r2SCAN predicts that Si substituting for Ni at the Σ3 (112)[11̄0] symmetric tilt grain boundary in CsCl-type NiAl (with 4.98 solute atoms per square nanometre) (remark: the solute changed the boundary's structure) has a minimum Si-Ni internuclear distance of 2.27 Å, a minimum Si-Al internuclear distance of 2.47 Å, a net atomic charge of the Si solute from Bader analysis of -1.39 e and a change in grain boundary normal expansion with respect to the clean boundary of 0.22 Å.